Simulation summary

- alpha-quartz silicon(IV) oxide, C–Ga defect pair (C_Si–Ga_Si), charge -1: r²SCAN Bader charge of O (one atom 0.7 Å from the defect's centre) -1.27 e, Bader charge of O (one atom 2.0 Å from the defect's centre) -1.41 e, Bader charge of O (one atom 2.4 Å from the defect's centre, the lower in value of 2 sorts there) -1.50 e, Bader charge of O (one atom 2.4 Å from the defect's centre, the higher in value of 2 sorts there) -1.39 e, Bader charge of O (one atom 2.6 Å from the defect's centre) -1.39 e, Bader charge of O (one atom 2.8 Å from the defect's centre) -1.50 e
- corundum (aluminum(III) oxide), C–Mg defect pair (C_Al–Mg_Al), charge 0: r²SCAN Bader charge of O (mean over 2 atoms 2.8 Å from the defect's centre) -1.65 e, Bader charge of O (one atom 3.1 Å from the defect's centre) -1.65 e, Bader charge of O (one atom 3.3 Å from the defect's centre) -1.66 e, Bader charge of Al (one atom 3.4 Å from the defect's centre) 2.51 e, Bader charge of O (mean over 2 atoms 3.4 Å from the defect's centre) -1.65 e, Bader charge of O (one atom 3.9 Å from the defect's centre) -1.64 e
- amorphous InGaZnO4 with 6.9 OH per nm², surface O atom (bonded to 2 Zn, and to Al of the adsorbate; 0.2 Å below the adsorbate-free surface's top heavy atom) beside the adsorbed product of the step O-AlCl2* + H2O → O-AlCl(OH)* + HCl (earlier: AlCl3 monomer binds at O-H and loses Cl as HCl), coverage 0.86 per nm²: r2SCAN on r2SCAN+rVV10 geometries (remark: one small patch, and a learned potential made the glass; the surface is metastable, as it has a lower form; the product may have lower forms) Bader charge of O (ground state) -1.43 e, Bader charge of O (with the core hole, counting its charge) -0.84 e
- pristine monoclinic ZrO2(-111), surface O atom (bonded to O and 3 Zr; 2.5 Å below the adsorbate-free surface's top heavy atom; O-O 1.48 Å, O-Zr 2.21 to 2.28 Å) beside reacted F2 (split into 2 × F (on Zr)), coverage 0.75 per nm²: r2SCAN on r2SCAN+rVV10 geometries (remark: other products may be lower) Bader charge of O (ground state) -0.72 e
- O-covered Ir(111) (0.25 ML, fcc sites, 2×2), surface O atom (bonded to H and 2 Ir; donating an H bond to I; 0.5 Å above the adsorbate-free surface's top heavy atom) beside reacted HI (split into I (on Ir) and H (on O)), coverage 0.98 per nm²: r2SCAN on r2SCAN+rVV10 geometries (remark: other products may be lower) Bader charge of O (ground state) -1.02 e, Bader charge of O (with the core hole, counting its charge) -0.78 e
- anatase titanium(IV) oxide, Ti-site Sn, charge 0, atom: O with 2 Ti at 1.96 Å and 1 Sn at 2.06 Å, 2.1 Å from the defect: r²SCAN Bader charge of O (ground state) -1.21 e, change in the Bader charge of O (from the perfect crystal) -0.05 e
- baddeleyite-type hafnium(IV) oxide, La–vacancy defect pair (La_Hf–v_O), charge +1, on the O site with 3 Hf at 2.04 to 2.14 Å, atom: O with 2 Hf at 1.99 to 2.09 Å and 1 La at 2.21 Å, 2.2 Å from the defect: r²SCAN Bader charge of O (ground state) -1.29 e, change in the Bader charge of O (from the perfect crystal) 0.00 e
- adsorbate-free Co (0001) facet, O atom (bonded to 3 Co of the surface) of adsorbed atomic O, coverage 1.19 per nm²: r2SCAN on r2SCAN+rVV10 geometries Bader charge of O (ground state) -0.96 e, Bader charge of O (with the core hole, counting its charge) -0.71 e, local spin moment of O (ground state) 0.19 μB, local spin moment of O (with the core hole) 0.10 μB, adsorbate's gain of Bader electrons with the core hole (which overstates the charge transfer) 0.74
- clean CoSi2(111) with the surface stacking sequence Si/Co/Si, O atom (bonded to C, and to Si of the surface) of intact adsorbed COS, coverage 0.91 per nm²: r2SCAN on r2SCAN+rVV10 geometries (remark: at best metastable, as a reacted form is lower) Bader charge of O (ground state) -1.32 e, Bader charge of O (with the core hole, counting its charge) -0.83 e, adsorbate's gain of Bader electrons with the core hole (which overstates the charge transfer) 0.70
- Si(100)-(2×1), with one H on each dimer atom, O atom (in C5H3F6O2; bonded to H and C; donating an H bond to O) of reacted hexafluoroacetylacetone (enol) (turned into C5H3F6O2 (with H from the slab, on Si)), coverage 0.85 per nm²: r2SCAN on r2SCAN+rVV10 geometries (remark: other products may be lower) Bader charge of O (ground state) -1.17 e, Bader charge of O (with the core hole, counting its charge) -0.75 e, adsorbate's gain of Bader electrons with the core hole (which overstates the charge transfer) 0.10
- cubic yttrium sesquioxide in No. 206, Si–O defect pair (Si_Y–O_i), charge -1, on the Y site with 6 O at 2.25 to 2.33 Å: r²SCAN Bader charge of O (one atom 1.4 Å from the defect's centre) -1.55 e, Bader charge of O (one atom 1.6 Å from the defect's centre) -1.58 e, Bader charge of O (one atom 1.7 Å from the defect's centre) -1.58 e, Bader charge of O (one atom 1.8 Å from the defect's centre) -1.59 e, Bader charge of Y (one atom 3.0 Å from the defect's centre) 2.21 e, Bader charge of Y (mean over 2 atoms 3.1 Å from the defect's centre) 2.21 e
- Mo(110), with half a layer of O in threefold hollows (2×1), surface O atom (bonded to 3 Mo, and to Si of the adsorbate; 0.1 Å above the adsorbate-free surface's top heavy atom) beside intact adsorbed SiF4, coverage 0.89 per nm²: r2SCAN on r2SCAN+rVV10 geometries (remark: partly dissociated, with a bond stretched by over 18%; at best metastable, as a reacted form is lower) Bader charge of O (ground state) -1.37 e, Bader charge of O (with the core hole, counting its charge) -0.89 e
- pristine (010) facet of Pnma NiSi (smallest lattice constant b), O atom (in Cl3OW; bonded to W, and to Si of the surface) of reacted WOCl4 (split into Cl3OW (on Ni and Si) and Cl (on Si)), coverage 0.89 per nm²: r2SCAN on r2SCAN+rVV10 geometries (remark: the thin slab distorts; the surface is metastable, as it has a lower form; other products may be lower) Bader charge of O (ground state) -1.31 e, Bader charge of O (with the core hole, counting its charge) -0.85 e, adsorbate's gain of Bader electrons with the core hole (which overstates the charge transfer) 0.74
- HfZrO4 in Pc, C on O's site next to F on O's site, polar orthorhombic phase, Hf and Zr in alternate (001) planes, charge -1, on the O site with 2 Hf at 2.12 to 2.24 Å and 2 Zr at 2.15 to 2.26 Å and the O site with 2 Zr at 2.03 to 2.16 Å and 1 Hf at 2.13 Å: r²SCAN Bader charge of O (one atom 3.1 Å from the defect's centre) -1.33 e, Bader charge of O (one atom 3.2 Å from the defect's centre) -1.33 e, Bader charge of Hf (one atom 3.2 Å from the defect's centre) 2.52 e, Bader charge of O (mean over 2 atoms 3.3 Å from the defect's centre) -1.33 e, Bader charge of Zr (one atom 3.3 Å from the defect's centre) 2.68 e, Bader charge of O (one atom 3.5 Å from the defect's centre) -1.32 e
- additional O atom in a-Ta36Si14N50, in one cell, at the most stable site, with nearby atoms Si 1.66, Ta 1.99, Ta 2.14 Å away: r²SCAN (remark: a learned potential made the glass) Bader charge of O -1.41 e, rough partial volume of O -0.7 Å³, largest displacement of a host atom (one of N) 0.85 Å
- β-Ga2O3 in C2/m, C on O's site, charge 0, on the O site with 3 Ga at 1.84 to 1.94 Å: r²SCAN Bader charge of O (one atom 1.6 Å from the defect's centre) -1.15 e, Bader charge of Ga (mean over 2 atoms 1.9 Å from the defect's centre) 1.70 e, Bader charge of Ga (one atom 2.0 Å from the defect's centre) 1.81 e, Bader charge of O (mean over 2 atoms 2.8 Å from the defect's centre) -1.30 e, Bader charge of O (mean over 2 atoms 2.9 Å from the defect's centre) -1.31 e, Bader charge of Ga (mean over 2 atoms 2.9 Å from the defect's centre) 1.89 e
- bare C54-TiSi2(001), O atom (bonded to H, and to Ti of the surface) of intact adsorbed OH, coverage 0.64 per nm²: r2SCAN on r2SCAN+rVV10 geometries (remark: the thin slab distorts; the surface is metastable, as it has a lower form) Bader charge of O (ground state) -1.25 e, Bader charge of O (with the core hole, counting its charge) -0.80 e, adsorbate's gain of Bader electrons with the core hole (which overstates the charge transfer) 0.40
- zinc monoxide (ZnO), Cu–In defect pair (Cu_Zn–In_Zn), charge 0, atom: O with 2 Zn at 1.96 Å, 1 In at 2.03 Å and 1 Cu at 2.24 Å, 2.0 Å from the defect: r²SCAN Bader charge of O (ground state) -1.24 e, change in the Bader charge of O (from the perfect crystal) 0.03 e
- adsorbate-free Ru (0001) facet, O atom (in C6H5CoO; bonded to C, and to Ru of the surface) of reacted CoCp(CO)2 (split into C6H5CoO (on Ru) and CO (on Ru)), coverage 0.99 per nm²: r2SCAN on r2SCAN+rVV10 geometries (remark: other products may be lower) Bader charge of O (ground state) -1.13 e, Bader charge of O (with the core hole, counting its charge) -0.76 e, adsorbate's gain of Bader electrons with the core hole (which overstates the charge transfer) 0.85
- clean (110)-oriented RuAl surface, O atom (bonded to H and Si, and to Ru of the surface) of intact adsorbed SiMe3(OH), coverage 1.00 per nm²: r2SCAN on r2SCAN+rVV10 geometries Bader charge of O (ground state) -1.44 e, Bader charge of O (with the core hole, counting its charge) -0.98 e, adsorbate's gain of Bader electrons with the core hole (which overstates the charge transfer) 0.42
- adsorbate-free Al (111) facet, O atom (bonded to 3 Al of the surface; one of 3 alike) of reacted O3 (split into 3 × O (on Al)), coverage 0.91 per nm²: r2SCAN on r2SCAN+rVV10 geometries (remark: other products may be lower) Bader charge of O (ground state) -1.75 e, Bader charge of O (with the core hole, counting its charge) -1.05 e, adsorbate's gain of Bader electrons with the core hole (which overstates the charge transfer) 0.34
- β-Si3N4(0001) with 6.0 NH2 and 6.0 NH per nm², O atom (in CH3O3S, which has no bond to the surface; bonded to S; accepting an H bond from N; one of 3 alike) of reacted MeSO3H (split into CH3O3S (with no bond to the surface) and H (on N)), coverage 0.67 per nm²: r2SCAN on r2SCAN+rVV10 geometries (remark: other products may be lower) Bader charge of O (ground state) -1.37 e, Bader charge of O (with the core hole, counting its charge) -0.77 e, adsorbate's gain of Bader electrons with the core hole (which overstates the charge transfer) 0.09, range of the initial-state O 1s shifts over the like atoms (highest less lowest) 0.21 eV
- hexagonal lanthanum sesquioxide, La-site Ge, charge -1, atom: O with 3 La at 2.30 to 2.34 Å, 3.2 Å from the defect: r²SCAN Bader charge of O (ground state) -1.34 e, change in the Bader charge of O (from the perfect crystal) 0.03 e
- alpha-SnO in P4/nmm, F on O's site, charge +1, atom: O with 4 Sn at 2.15 to 2.26 Å, 3.9 Å from the defect: r²SCAN Bader charge of O (ground state) -1.31 e, change in the Bader charge of O (from the perfect crystal) 0.01 e